Relaxed structures from a DFT study of interstitial O at the threading mixed (a+c) dislocation in GaN (P63mc)

They can include metastable forms and reference structures, such as a clean host or a free molecule. Learned potentials proposed many of the starting structures, and made any amorphous part.

The defect in the dipole's cell (Ga336N336O), relaxed in r2SCAN:
673
Lattice="19.2073 -19.3712 2.4399 18.9034 19.3712 -3.2153 0 0 10.3674" pbc="T T T"
N 21.721 9.213 -1.77
N 16.994 11.979 -1.841
N 23.352 11.993 -1.786
N 15.612 14.828 -1.752
N 20.195 11.978 -1.743
N 18.791 14.761 -1.633
N 21.954 14.76 -1.623
Ga 28.044 7.448 -1.511
Ga 13.71 10.132 -1.536
Ga 15.306 7.278 -1.372
Ga 26.457 10.162 -1.371
N 20.651 17.538 -1.414
N 17.48 17.572 -1.413
Ga 16.913 10.106 -1.257
Ga 15.39 12.935 -1.28
Ga 24.915 7.425 -1.203
Ga 23.309 10.157 -1.175
Ga 24.951 12.915 -1.18
Ga 26.616 4.719 -1.134
Ga 18.554 7.345 -1.134
Ga 21.761 7.387 -1.083
Ga 20.129 10.128 -1.138
Ga 18.606 12.893 -1.106
Ga 21.795 12.906 -1.077
Ga 17.233 15.692 -0.966
Ga 20.33 4.613 -0.914
Ga 23.503 4.653 -0.944
Ga 20.402 15.673 -0.918
Ga 28.581 2.094 -0.807
Ga 25.431 1.934 -0.709
Ga 19.105 18.454 -0.693
Ga 35.34 0.972 -0.613
Ga 32.198 1.253 -0.608
Ga 19.128 1.825 -0.628
Ga 22.282 1.872 -0.642
Ga 30.289 -0.513 -0.503
Ga 27.274 -0.745 -0.372
N 32.566 4.777 -0.376
Ga 24.173 -0.877 -0.344
N 7.083 4.645 -0.277
Ga 12.847 0.541 -0.126
Ga 34.167 3.778 -0.113
N 10.356 4.579 -0.107
N 8.862 7.399 -0.062
Ga 9.884 0.844 0.034
Ga 6.738 0.915 0.045
Ga 29.119 -3.337 0.125
Ga 3.576 0.922 0.061
N 10.524 10.202 0.099
N 12.121 7.322 0.229
Ga 16.779 -3.8 0.311
Ga 5.448 3.699 0.268
Ga 8.657 3.668 0.335
N 29.552 4.798 0.261
N 13.723 4.405 0.412
N 27.981 7.47 0.429
N 13.748 10.142 0.44
Ga 7.211 6.473 0.455
Ga 11.928 3.577 0.563
Ga 10.428 6.416 0.645
N 15.338 7.27 0.602
N 26.411 10.183 0.573
N 12.201 -4.774 0.724
N 31.736 -4.507 0.654
Ga 31.186 4.076 0.712
N 24.893 7.419 0.743
N 16.932 10.111 0.709
N 15.408 12.952 0.692
Ga 15.394 -6.59 0.829
Ga 31.369 -6.385 0.806
N 26.59 4.692 0.808
N 18.57 7.326 0.829
N 20.126 10.132 0.819
N 23.286 10.167 0.775
N 24.905 12.947 0.769
N 10.645 -7.439 0.883
N 17.125 4.5 0.929
Ga 29.607 6.603 0.88
N 21.761 7.375 0.871
Ga 12.086 9.202 0.876
N 18.598 12.913 0.855
N 21.767 12.928 0.877
N 33.508 -1.659 1.036
N 20.356 4.581 1.046
N 23.515 4.627 1.008
Ga 13.676 6.287 1.027
N 17.2 15.726 0.996
N 20.362 15.707 1.037
N 28.636 2.01 1.143
Ga 28.022 9.272 1.059
Ga 13.745 11.997 1.117
N 7.558 -7.389 1.237
Ga 13.843 -4.063 1.185
N 25.471 1.888 1.249
Ga 15.295 9.153 1.208
Ga 12.277 -6.586 1.333
N 9.232 -4.667 1.268
Ga 33.288 -3.542 1.349
N 35.366 1.029 1.345
N 32.237 1.322 1.33
N 16.002 1.639 1.35
N 19.155 1.781 1.33
N 22.314 1.838 1.315
Ga 26.503 6.534 1.31
Ga 24.885 9.249 1.342
N 19.066 18.495 1.261
N 30.28 -0.53 1.42
Ga 28.191 3.839 1.398
Ga 16.958 6.393 1.411
Ga 18.524 9.192 1.416
Ga 16.965 11.967 1.376
Ga 23.354 11.99 1.448
Ga 10.695 -9.242 1.498
N 6.176 -4.608 1.501
Ga 23.372 6.482 1.518
Ga 21.726 9.223 1.461
Ga 20.18 11.971 1.484
Ga 15.545 14.783 1.458
N 11.202 -1.985 1.563
N 21.055 -0.962 1.649
N 24.204 -0.915 1.609
N 27.317 -0.813 1.576
Ga 15.594 3.512 1.584
Ga 20.193 6.448 1.551
Ga 18.755 14.74 1.591
Ga 21.932 14.745 1.608
N 8.065 -1.848 1.687
N 14.755 -1.365 1.701
N 17.886 -1.056 1.716
Ga 18.804 3.651 1.742
Ga 25.128 3.743 1.674
Ga 9.17 -6.505 1.78
Ga 10.834 -3.823 1.85
N 4.91 -1.83 1.768
Ga 35.163 -0.853 1.768
N 12.828 0.572 1.803
Ga 21.99 3.701 1.763
N 34.142 3.859 1.821
Ga 17.458 17.536 1.809
Ga 20.625 17.515 1.813
N 22.987 -3.708 1.922
N 26.151 -3.663 1.938
Ga 32.1 -0.607 1.889
N 19.849 -3.75 2.008
N 29.282 -3.477 2
N 3.603 0.946 2.015
N 6.763 0.943 1.999
N 9.899 0.886 1.986
Ga 23.95 0.958 2.03
Ga 27.129 1.059 1.972
Ga 30.35 1.459 2.012
N 23.073 -14.723 2.127
Ga 7.778 -3.707 2.138
Ga 17.658 0.831 2.099
Ga 20.791 0.913 2.069
Ga 33.848 2.004 2.134
N 19.902 -14.722 2.197
N 21.611 -6.49 2.176
N 24.802 -6.459 2.151
N 16.757 -3.883 2.248
Ga 14.649 0.578 2.247
N 5.473 3.723 2.226
N 21.629 -11.982 2.27
N 24.828 -11.966 2.251
N 23.264 -9.227 2.253
N 26.485 -9.195 2.313
N 28.053 -6.394 2.301
Ga 4.653 -3.689 2.264
Ga 25.842 -1.78 2.34
Ga 28.988 -1.633 2.322
N 8.688 3.704 2.298
N 16.782 -14.662 2.389
N 18.473 -11.973 2.432
N 20.088 -9.251 2.354
N 18.465 -6.541 2.365
Ga 19.535 -1.884 2.429
Ga 22.687 -1.836 2.365
Ga 12.875 -1.398 2.404
Ga 9.71 -1 2.387
N 7.232 6.491 2.415
Ga 19.616 -18.45 2.539
Ga 16.38 -2.037 2.528
Ga 3.364 -0.92 2.501
Ga 6.531 -0.927 2.457
N 11.961 3.602 2.521
N 31.066 3.757 2.526
N 16.934 -9.261 2.616
Ga 24.616 -4.582 2.64
N 10.464 6.436 2.612
Ga 21.48 -15.682 2.731
Ga 21.462 -4.625 2.675
Ga 27.859 -4.476 2.731
Ga 11.564 1.704 2.717
Ga 2.054 1.849 2.743
Ga 8.389 1.823 2.73
Ga 5.22 1.855 2.718
Ga 18.339 -15.678 2.845
N 15.334 -11.941 2.752
Ga 23.227 -7.373 2.83
N 15.336 -6.563 2.768
N 31.396 -6.411 2.771
Ga 18.372 -4.687 2.85
N 29.545 6.538 2.818
Ga 20.062 -12.92 2.943
Ga 23.224 -12.905 2.854
Ga 21.693 -10.155 2.934
Ga 24.872 -10.122 2.906
Ga 20.08 -7.414 2.942
Ga 26.435 -7.32 2.879
Ga 7.102 4.619 2.945
Ga 32.672 4.679 2.871
N 12.117 9.203 2.851
Ga 28.082 -10.11 3.034
N 13.786 -9.243 3.009
N 13.723 -3.779 3.002
N 13.734 6.301 3.005
N 27.973 9.242 3
Ga 18.549 -10.167 3.116
Ga 29.674 -7.283 3.148
Ga 10.361 4.537 3.105
N 13.733 12.064 3.084
Ga 16.938 -12.89 3.18
N 12.204 -11.898 3.198
Ga 16.963 -7.445 3.23
Ga 8.848 7.384 3.156
N 15.314 9.17 3.18
N 12.215 -6.528 3.272
Ga 15.311 -4.725 3.325
Ga 31.549 -4.542 3.349
N 33.241 -3.539 3.301
N 28.096 3.742 3.338
N 26.448 6.488 3.253
N 24.857 9.231 3.288
Ga 10.48 10.192 3.317
N 16.975 11.989 3.344
Ga 15.412 -10.148 3.446
N 10.639 -9.208 3.439
N 16.98 6.379 3.376
Ga 12.08 7.304 3.438
N 18.535 9.192 3.377
N 21.719 9.213 3.414
N 20.188 11.98 3.442
N 23.35 11.993 3.398
N 15.569 14.828 3.426
N 15.535 3.522 3.523
Ga 29.698 4.743 3.505
N 20.182 6.426 3.508
N 23.339 6.449 3.468
Ga 13.83 -12.807 3.595
N 25.065 3.685 3.62
Ga 13.758 4.422 3.648
N 18.778 14.761 3.552
N 21.95 14.76 3.562
Ga 13.838 -7.449 3.668
N 9.11 -6.463 3.724
N 35.13 -0.819 3.721
N 18.763 3.622 3.701
N 21.942 3.658 3.717
Ga 28.043 7.447 3.673
Ga 13.683 10.161 3.657
N 10.738 -3.738 3.785
N 32.092 -0.595 3.828
Ga 15.299 7.289 3.813
Ga 26.456 10.161 3.813
N 20.651 17.537 3.77
N 17.48 17.573 3.771
Ga 12.267 -10.111 3.868
N 27.077 0.986 3.932
Ga 16.906 10.112 3.927
Ga 15.363 12.934 3.91
Ga 12.35 -4.729 3.971
N 17.612 0.79 4.049
N 20.74 0.863 4.022
N 23.893 0.903 3.985
N 30.292 1.343 3.953
Ga 18.551 7.347 4.05
Ga 24.915 7.424 3.981
Ga 20.126 10.129 4.047
Ga 23.308 10.157 4.009
Ga 24.95 12.915 4.004
Ga 10.711 -7.419 4.127
N 7.711 -3.657 4.084
N 33.845 2.082 4.083
Ga 17.081 4.555 4.142
Ga 26.619 4.716 4.05
Ga 21.76 7.387 4.101
Ga 18.597 12.893 4.081
Ga 21.792 12.905 4.107
N 4.6 -3.649 4.215
Ga 33.489 -1.742 4.247
N 14.612 0.55 4.18
Ga 23.506 4.649 4.241
Ga 17.232 15.7 4.231
N 22.643 -1.888 4.319
N 25.808 -1.838 4.298
N 28.959 -1.751 4.282
N 12.822 -1.324 4.34
N 9.651 -0.947 4.347
Ga 20.331 4.613 4.27
Ga 20.398 15.673 4.268
N 19.488 -1.938 4.384
N 6.474 -0.879 4.413
Ga 28.593 2.085 4.379
N 19.641 -18.419 4.494
Ga 7.584 -7.388 4.479
Ga 9.261 -4.692 4.513
N 16.379 -2.115 4.478
N 3.314 -0.878 4.454
Ga 22.289 1.869 4.542
Ga 25.447 1.919 4.476
Ga 19.108 18.455 4.492
N 21.419 -4.665 4.626
N 24.605 -4.619 4.6
Ga 35.347 0.972 4.566
Ga 32.206 1.247 4.567
Ga 15.98 1.716 4.572
Ga 19.131 1.825 4.555
N 21.498 -15.659 4.684
Ga 6.168 -4.623 4.738
N 27.867 -4.544 4.712
Ga 30.314 -0.525 4.68
N 11.501 1.789 4.675
N 2.007 1.89 4.696
N 5.177 1.896 4.673
N 8.35 1.872 4.686
N 18.346 -15.643 4.794
N 23.233 -12.889 4.808
N 23.205 -7.388 4.785
N 26.431 -7.342 4.843
N 18.298 -4.744 4.794
Ga 11.15 -2.072 4.797
Ga 24.197 -0.883 4.837
Ga 27.336 -0.802 4.811
N 32.569 4.779 4.807
N 20.055 -12.903 4.893
N 21.678 -10.152 4.885
N 24.876 -10.12 4.864
N 20.035 -7.433 4.89
Ga 8.035 -1.881 4.914
Ga 14.728 -1.283 4.939
Ga 17.87 -0.994 4.939
Ga 21.04 -0.923 4.876
N 7.084 4.648 4.908
N 28.103 -10.113 5.001
Ga 4.882 -1.851 4.997
N 16.909 -12.867 5.121
N 18.514 -10.166 5.061
N 29.689 -7.308 5.113
Ga 12.848 0.541 5.057
Ga 34.169 3.778 5.07
N 10.357 4.583 5.077
N 8.864 7.406 5.124
N 16.895 -7.475 5.173
N 31.212 -4.44 5.229
Ga 19.843 -3.71 5.242
Ga 22.982 -3.674 5.15
Ga 26.174 -3.624 5.159
Ga 9.885 0.845 5.218
Ga 3.579 0.923 5.244
Ga 6.74 0.916 5.229
Ga 18.102 -17.506 5.255
N 15.194 -4.816 5.262
Ga 29.451 -3.555 5.313
N 10.526 10.224 5.292
Ga 19.956 -14.756 5.431
Ga 23.109 -14.749 5.357
N 15.356 -10.165 5.387
Ga 21.612 -6.462 5.408
Ga 24.786 -6.429 5.376
N 29.552 4.799 5.444
N 12.122 7.332 5.412
N 13.764 -12.848 5.534
Ga 21.66 -11.991 5.503
Ga 24.838 -11.974 5.477
Ga 23.27 -9.215 5.483
Ga 26.468 -9.187 5.533
Ga 28.005 -6.375 5.509
Ga 16.782 -3.8 5.495
Ga 5.449 3.701 5.452
Ga 8.658 3.67 5.519
Ga 16.857 -14.713 5.63
Ga 20.115 -9.241 5.591
N 13.763 -7.483 5.608
Ga 18.488 -6.512 5.606
N 13.722 4.411 5.596
Ga 7.213 6.477 5.639
N 27.981 7.47 5.612
N 13.723 10.195 5.625
Ga 18.525 -11.99 5.671
Ga 11.929 3.58 5.747
N 12.204 -10.14 5.807
Ga 10.43 6.421 5.829
N 15.33 7.287 5.784
N 26.41 10.184 5.757
Ga 16.982 -9.271 5.858
Ga 31.255 -6.306 5.879
N 12.201 -4.774 5.908
Ga 31.188 4.082 5.892
N 24.892 7.419 5.926
N 16.926 10.122 5.891
N 15.391 12.97 5.872
Ga 15.4 -11.977 5.993
Ga 15.395 -6.59 6.013
N 26.591 4.692 5.991
N 18.567 7.33 6.012
N 20.123 10.134 6.003
N 23.284 10.167 5.959
N 18.588 12.917 6.039
N 24.903 12.947 5.953
N 10.645 -7.439 6.066
N 17.123 4.506 6.112
Ga 29.607 6.604 6.063
N 21.76 7.376 6.054
Ga 12.085 9.216 6.062
N 21.763 12.929 6.06
N 33.521 -1.624 6.215
N 20.357 4.582 6.229
N 23.516 4.626 6.191
Ga 13.674 6.294 6.211
Ga 28.022 9.273 6.243
N 17.157 15.726 6.181
N 20.347 15.707 6.221
Ga 13.844 -9.273 6.253
N 28.644 2.011 6.329
Ga 13.698 12.083 6.278
Ga 12.273 -11.937 6.441
N 7.557 -7.389 6.421
Ga 13.843 -4.064 6.367
N 25.478 1.883 6.432
Ga 15.282 9.178 6.386
N 19.055 18.494 6.445
Ga 12.277 -6.586 6.517
N 9.231 -4.667 6.452
N 35.371 1.038 6.528
N 32.241 1.333 6.509
N 16.003 1.641 6.533
N 19.157 1.782 6.514
N 22.318 1.837 6.498
Ga 26.503 6.534 6.493
Ga 24.884 9.249 6.526
Ga 33.355 -3.476 6.558
N 30.298 -0.528 6.605
Ga 28.192 3.839 6.581
Ga 16.954 6.4 6.593
Ga 18.519 9.196 6.599
Ga 21.724 9.224 6.644
Ga 16.951 11.976 6.561
Ga 23.351 11.991 6.632
Ga 10.695 -9.242 6.681
N 6.174 -4.608 6.685
N 11.202 -1.985 6.747
Ga 20.191 6.45 6.734
Ga 23.372 6.482 6.701
Ga 20.173 11.974 6.668
Ga 15.47 14.787 6.654
N 21.061 -0.962 6.832
N 24.216 -0.917 6.792
N 27.341 -0.837 6.757
Ga 15.596 3.514 6.768
Ga 18.732 14.744 6.776
Ga 21.924 14.747 6.792
N 8.065 -1.848 6.871
N 14.757 -1.364 6.885
N 17.889 -1.056 6.9
Ga 18.803 3.654 6.925
Ga 21.99 3.701 6.946
Ga 25.13 3.741 6.855
Ga 9.169 -6.505 6.964
Ga 10.834 -3.823 7.034
N 4.91 -1.83 6.952
Ga 35.18 -0.834 6.962
N 12.829 0.572 6.986
N 34.143 3.863 7.005
Ga 17.443 17.535 6.996
Ga 20.617 17.515 6.998
N 23.005 -3.707 7.105
N 26.203 -3.66 7.12
Ga 32.112 -0.579 7.081
Ga 27.137 1.05 7.145
N 18.055 -17.458 7.208
N 19.856 -3.749 7.192
N 3.604 0.946 7.199
N 6.764 0.943 7.183
N 9.899 0.886 7.169
Ga 23.952 0.957 7.212
Ga 30.358 1.482 7.203
N 23.074 -14.722 7.311
N 24.807 -6.457 7.335
Ga 7.777 -3.707 7.322
N 29.473 -3.537 7.295
Ga 17.659 0.832 7.283
Ga 20.792 0.913 7.252
Ga 33.852 2.011 7.319
N 19.904 -14.721 7.38
N 24.829 -11.964 7.435
N 23.266 -9.225 7.437
N 21.614 -6.488 7.36
N 16.761 -3.882 7.431
Ga 4.651 -3.69 7.448
Ga 14.65 0.579 7.431
N 5.475 3.725 7.41
N 21.63 -11.98 7.453
N 20.09 -9.249 7.538
N 26.486 -9.192 7.496
N 18.467 -6.54 7.549
N 28.049 -6.393 7.477
Ga 22.693 -1.835 7.546
Ga 25.849 -1.778 7.526
Ga 29.007 -1.63 7.476
N 8.689 3.704 7.482
N 16.783 -14.662 7.573
N 18.474 -11.972 7.616
Ga 19.538 -1.883 7.612
Ga 12.876 -1.398 7.588
Ga 9.71 -1 7.571
Ga 6.531 -0.927 7.641
N 7.237 6.496 7.6
Ga 19.62 -18.449 7.722
Ga 16.381 -2.036 7.711
Ga 3.364 -0.92 7.685
N 11.961 3.601 7.705
N 31.064 3.755 7.705
N 16.935 -9.26 7.8
Ga 24.635 -4.58 7.817
N 10.465 6.437 7.795
Ga 21.481 -15.682 7.914
N 15.335 -11.94 7.936
N 31.327 -6.242 7.879
Ga 21.471 -4.623 7.857
Ga 27.863 -4.493 7.903
Ga 11.564 1.704 7.9
Ga 2.055 1.85 7.927
Ga 8.389 1.823 7.913
Ga 5.22 1.855 7.902
Ga 18.341 -15.677 8.028
Ga 23.225 -12.904 8.038
Ga 23.23 -7.37 8.014
N 15.337 -6.562 7.951
Ga 18.376 -4.686 8.033
N 29.546 6.538 8.001
N 12.124 9.201 8.035
Ga 20.064 -12.919 8.127
Ga 21.695 -10.153 8.117
Ga 24.874 -10.12 8.09
Ga 20.082 -7.412 8.126
Ga 26.436 -7.319 8.069
Ga 7.104 4.621 8.129
Ga 32.671 4.678 8.055
Ga 28.085 -10.1 8.22
N 13.786 -9.243 8.193
Ga 31.194 -4.301 8.22
N 13.724 -3.779 8.184
N 13.736 6.298 8.189
N 27.973 9.242 8.183
Ga 18.55 -10.166 8.3
Ga 29.682 -7.245 8.318
Ga 10.361 4.538 8.289
Ga 8.853 7.39 8.339
N 13.788 12.008 8.251
Ga 16.939 -12.89 8.363
N 12.205 -11.898 8.382
Ga 16.964 -7.444 8.414
N 33.117 -3.553 8.449
N 26.448 6.49 8.437
N 15.333 9.15 8.357
N 12.215 -6.528 8.456
Ga 15.313 -4.724 8.508
N 28.094 3.748 8.519
N 24.858 9.232 8.472
Ga 10.496 10.21 8.496
Ga 15.413 -10.147 8.63
N 10.639 -9.208 8.622
N 16.986 6.373 8.559
Ga 12.08 7.301 8.622
N 18.541 9.187 8.56
N 15.535 3.521 8.707
Ga 29.698 4.744 8.689
N 20.184 6.425 8.691
N 23.339 6.451 8.651
Ga 13.832 -12.806 8.779
N 25.06 3.693 8.801
Ga 13.757 4.419 8.83
Ga 13.839 -7.448 8.852
N 9.109 -6.463 8.907
N 35.11 -0.822 8.909
N 18.763 3.621 8.883
N 21.94 3.659 8.9
N 10.737 -3.738 8.969
N 32.072 -0.581 9.016
Ga 12.267 -10.11 9.051
N 27.053 1.012 9.103
N 30.283 1.355 9.14
Ga 12.351 -4.729 9.154
N 17.609 0.79 9.232
N 20.735 0.864 9.205
N 23.883 0.907 9.167
Ga 10.711 -7.418 9.311
N 7.709 -3.657 9.267
N 33.839 2.083 9.268
Ga 17.082 4.552 9.326
N 4.595 -3.649 9.398
N 28.87 -1.662 9.419
Ga 33.453 -1.738 9.444
N 14.611 0.55 9.364
N 22.628 -1.888 9.5
N 25.776 -1.83 9.48
N 12.821 -1.324 9.523
N 9.65 -0.948 9.53
N 19.481 -1.939 9.566
N 3.31 -0.879 9.638
N 6.472 -0.88 9.596
N 19.642 -18.418 9.678
Ga 7.583 -7.387 9.662
Ga 9.26 -4.692 9.696
N 16.376 -2.116 9.662
N 21.405 -4.669 9.807
N 24.568 -4.626 9.772
Ga 15.978 1.716 9.756
N 21.499 -15.658 9.868
Ga 6.165 -4.622 9.921
N 27.77 -4.544 9.851
N 11.5 1.788 9.858
N 2.004 1.889 9.88
N 5.175 1.895 9.856
N 8.349 1.871 9.869
N 18.347 -15.641 9.978
N 23.235 -12.888 9.992
N 24.881 -10.117 10.048
N 23.207 -7.39 9.969
N 26.447 -7.334 10.033
N 18.293 -4.746 9.977
O 30.893 -3.818 10.029
Ga 11.149 -2.072 9.98
N 20.056 -12.902 10.076
N 21.68 -10.153 10.068
N 20.034 -7.435 10.073
Ga 8.033 -1.881 10.098
Ga 14.726 -1.284 10.122
Ga 17.866 -0.994 10.122
Ga 21.03 -0.922 10.06
N 18.514 -10.166 10.244
N 28.115 -10.098 10.186
Ga 4.879 -1.852 10.181
N 16.909 -12.866 10.305
N 29.749 -7.246 10.303
Ga 22.96 -3.674 10.335
Ga 26.104 -3.623 10.349
Ga 18.106 -17.501 10.44
N 16.894 -7.476 10.357
N 15.192 -4.817 10.445
Ga 19.835 -3.71 10.425
Ga 23.11 -14.748 10.54
Ga 19.957 -14.755 10.615
N 15.356 -10.166 10.571
Ga 21.611 -6.463 10.592
Ga 24.787 -6.43 10.56
N 13.763 -12.849 10.718
Ga 21.661 -11.991 10.686
Ga 24.84 -11.972 10.661
Ga 23.271 -9.215 10.667
Ga 26.474 -9.181 10.719
Ga 28.023 -6.348 10.705
Ga 16.858 -14.711 10.814
Ga 20.116 -9.241 10.775
N 13.763 -7.484 10.792
Ga 18.487 -6.513 10.789
Ga 18.525 -11.99 10.855
N 12.204 -10.14 10.991
Ga 16.982 -9.271 11.041
Ga 15.4 -11.978 11.177
Ga 13.844 -9.273 11.437
Ga 12.273 -11.936 11.625
N 18.05 -17.46 12.393
